Calculations on Zr2FePt3 (R-3m) with MACE-MPA-0 (machine-learned potential) yield an average volume per atom of 17.1 Å³/atom.